First-principles data

tetragonal ordered Ga0.6Al0.4As (space group I-4m2), (100)-oriented surface, thickness t = 6.0 Å; r²SCAN; electron affinity 4.85 eV